Simulation summary

HSE run on 4H-carborundum [P6₃mc], vacancy–titanium defect pair (V(Si)–Ti(Si)), 4H polytype, charge -2, spin 1, on the hexagonal site of Si and the quasi-cubic site of Si, about Cs symmetry, nucleus: C with 3 Si at 1.84 Å, 3.33 Å from the atom with the most spin finished: ¹³C isotropic hyperfine parameter a_iso = 59.0 MHz, axial component b of the carbon-13 hyperfine tensor (A∥ = a + 2b) = 23.3 MHz, Voronoi atomic spin population ρ = 0.529 electrons, atomic s spin population ρs (PAW sphere) = 0.025 electrons, site-projected net spin of p character (PAW sphere) = 0.268 electrons
HSE run on cubic carbon [Fd3̄m], boron-vacancy complex (V(C)–B(C)), charge 0, spin 1/2, about Cs symmetry, nucleus: C with 3 C at 1.50 to 1.51 Å, 2.67 Å from the atom with the most spin (remark: may be spin-contaminated) finished: ¹³C isotropic hyperfine parameter a_iso = -55.9 MHz, axial component b of the carbon-13 hyperfine tensor (A∥ = a + 2b) = -23.7 MHz, Voronoi atomic spin population ρ = -0.235 electrons, atomic s spin population ρs (PAW sphere) = -0.012 electrons, site-projected net spin of p character (PAW sphere) = -0.135 electrons